DFT results

MACE-MPA-0 (machine-learned potential) run on Zr2NiSi3 (Fmmm, no. 69) (remark: without LO-TO splitting) finished: highest optical phonon frequency at Γ = 502 cm^-1
PET-OMAD-S (machine-learned potential) run on Pd5InSb (P4/mmm, no. 123) (remark: without LO-TO splitting) finished: highest optical phonon frequency at Γ = 218 cm^-1
PET-OMAD-S (machine-learned potential) run on Sn2NbVO8F2 (Cm) (remark: without LO-TO splitting) finished: highest optical phonon frequency at Γ = 969 cm^-1
PET-MAD-S 1.6+D3(BJ) (machine-learned potential) run on KPN2 (Fd-3m, no. 227) (remark: without LO-TO splitting) finished: highest optical phonon frequency at Γ = 1340 cm^-1
PET-OMat-S (machine-learned potential) run on Cd4Hg3S2Se5 (R3m, no. 160) (remark: without LO-TO splitting) finished: highest optical phonon frequency at Γ = 195 cm^-1
MACE-MPA-0 (machine-learned potential) run on LiCa5Ag5Sn (Imm2, no. 44) (remark: without LO-TO splitting) finished: highest optical phonon frequency at Γ = 239 cm^-1
PET-OMat-S (machine-learned potential) run on MnFeCo3Ni3 (Amm2, no. 38) (remark: without LO-TO splitting) finished: highest optical phonon frequency at Γ = 285 cm^-1
PBEsol run on BaZn2Bi2 (P-3m1) (remark: without LO-TO splitting) finished: highest optical phonon frequency at Γ = 145 cm^-1
SevenNet-0 (machine-learned potential) run on FeNiAl2 (P4/mmm, no. 123) (remark: without LO-TO splitting) finished: highest optical phonon frequency at Γ = 344 cm^-1
PBEsol run on SrPdNiAl5 (Imm2) (remark: without LO-TO splitting) finished: highest optical phonon frequency at Γ = 430 cm^-1
PET-OMat-S (machine-learned potential) run on Ta5Mn4Fe (P4/mmm, no. 123) (remark: without LO-TO splitting) finished: highest optical phonon frequency at Γ = 286 cm^-1
GFN1-xTB (tight binding) run on Cu7Pb (Fm-3m) (remark: without LO-TO splitting) finished: highest optical phonon frequency at Γ = 174 cm^-1
GFN1-xTB (tight binding) run on Co6ZrSi4 (P-6m2, no. 187) (remark: without LO-TO splitting) finished: highest optical phonon frequency at Γ = 487 cm^-1
MACE-MPA-0 (machine-learned potential) run on Hg3Sn3S2Te4 (P4mm) (remark: without LO-TO splitting) finished: highest optical phonon frequency at Γ = 244 cm^-1
EAM (force field) run on PdAgCu3 (C2/c, no. 15) (remark: without LO-TO splitting) finished: highest optical phonon frequency at Γ = 230 cm^-1
LDA run on CrFe2Pt (I-4m2, no. 119) (remark: doubtful; without LO-TO splitting) finished: highest optical phonon frequency at Γ = 273 cm^-1
PBEsol run on TaV2Mo3 (I4/mmm) (remark: without LO-TO splitting) finished: highest optical phonon frequency at Γ = 301 cm^-1
SevenNet-0+D3(BJ) (machine-learned potential) run on Ca4PbBi2O2 (Pmm2, no. 25) (remark: without LO-TO splitting) finished: highest optical phonon frequency at Γ = 370 cm^-1
HSE06+D3(BJ) run on C7H3F2N (P2_1/m, no. 11), at 4 GPa (remark: without LO-TO splitting) finished: highest optical phonon frequency at Γ = 3311 cm^-1
MACE-MPA-0 (machine-learned potential) run on TiV3Si2C6 (P3m1) (remark: without LO-TO splitting) finished: highest optical phonon frequency at Γ = 678 cm^-1
PBEsol run on CdTiCl6 (R-3, no. 148) (remark: without LO-TO splitting) finished: highest optical phonon frequency at Γ = 334 cm^-1
PET-OMat-S (machine-learned potential) run on WTiCo8Al2 (P3m1, no. 156) (remark: without LO-TO splitting) finished: highest optical phonon frequency at Γ = 396 cm^-1
PBEsol run on KCaBi (P4/nmm) (remark: without LO-TO splitting) finished: highest optical phonon frequency at Γ = 190 cm^-1
PBEsol run on ScInO3 (R-3) (remark: without LO-TO splitting) finished: highest optical phonon frequency at Γ = 604 cm^-1
PET-OMAD-S (machine-learned potential) run on Ta4Al3 (I4/mmm, no. 139) (remark: without LO-TO splitting) finished: highest optical phonon frequency at Γ = 303 cm^-1
PBEsol run on Cu5GaAl4 (P4/mmm) (remark: without LO-TO splitting) finished: highest optical phonon frequency at Γ = 372 cm^-1
MACE-MPA-0 (machine-learned potential) run on RuNi5 (Amm2, no. 38) (remark: without LO-TO splitting) finished: highest optical phonon frequency at Γ = 258 cm^-1
MACE-MPA-0 (machine-learned potential) run on MgGe2O5 (Cmcm, no. 63) (remark: without LO-TO splitting) finished: highest optical phonon frequency at Γ = 811 cm^-1
PBEsol run on Fe3Pt8 (C2/m) (remark: without LO-TO splitting) finished: highest optical phonon frequency at Γ = 201 cm^-1
MACE-MPA-0+D3(BJ) (machine-learned potential) run on C2H6N10S2 (P-1, no. 2) (remark: without LO-TO splitting) finished: highest optical phonon frequency at Γ = 2854 cm^-1
MACE-MPA-0+D3(BJ) (machine-learned potential) run on In3Al3S2Te4 (Cm, no. 8) (remark: without LO-TO splitting) finished: highest optical phonon frequency at Γ = 393 cm^-1
MACE-MPA-0+D3(BJ) (machine-learned potential) run on C52H62Si2 (P-1, no. 2), at 1.5 GPa (remark: without LO-TO splitting) finished: highest optical phonon frequency at Γ = 3135 cm^-1